Simulation summary

crystal & space group & theory & result \\
\hline
ZnInGeN3 & P21 & r2SCAN meta-GGA & heat of formation -0.2 eV/atom \\
Hf3Ti3C2N3 & P21/m & r2SCAN meta-GGA & cell volume per atom 12 Å³/atom \\
BaIrIn$_{6}$ & P4/mmm, No. 123 & r2SCAN meta-GGA & bulk modulus K 61 GPa \\
Zn2NiO4 & C2/m & r2SCAN meta-GGA & shear modulus G 68 GPa; Young's modulus E 181 GPa \\